DFT-r2SCAN gives Cu5Ga6ScSi (#1) (intermediate pair) a D(E) averaged from about 0.4 eV below to about 0.4 eV above EF of 0.250 states/eV per atom.
DFT (LDA) gives a neutral H interstitial in Y2RuCoSi2 (P-4m2) (24-atom cell, from the pure elements) (remark: doubtful: it includes the strain energy of another functional's geometry) an E_form of -0.90 eV.
DFT-HSE06 gives an indium-for-thallium substitution (In_Tl) (site 1 of 2) in I6LaNaTl2 (#146) (with 25% indium) a calculated maximum bandgap in the neighbourhood of the Fermi energy of 3.668 eV and a calculated energy of the lowest unoccupied state relative to the highest occupied state of 3.668 eV.
r2SCAN+SOC gives a potassium-for-cesium substitution (K_Cs) in Cs2F6Tc (#164) (with 16.7% potassium) a D(E) averaged from about 0.4 eV below to about 0.4 eV above EF of 0.891 states/eV per atom.
DFT-PBEsol gives a neutral missing nickel atom (V_Ni) in Co7Ni2 (#162) (27-atom supercell) a D(E) averaged from about 0.4 eV below to about 0.4 eV above EF of 1.116 states/eV per atom, a DOS spin polarization near EF of -62.02 %, a net μ_spin per cell of 38 μB and a largest local spin magnetic moment μ_spin of 1.811 μB.
PBEsol+D3 gives a sodium-for-calcium substitution (Na_Ca) (4-fold site) in Ca3F2Sn (#63) (site fraction 1/12) a net μ_spin per cell of 0.933 μB and a largest local spin magnetic moment μ_spin of 0.055 μB.
DFT-PBEsol gives MnNi5 (#189) a total magnetic moment per atom of 0.97 μB/atom.
DFT-PBEsol gives a bismuth-for-zinc substitution (Bi_Zn) (site 2 of 3) in Be4CdTe8Zn3 (#156) (with 16.7% bismuth) (remark: doubtful) a net μ_spin per cell of 0.216 μB and a largest local spin magnetic moment μ_spin of 0.049 μB.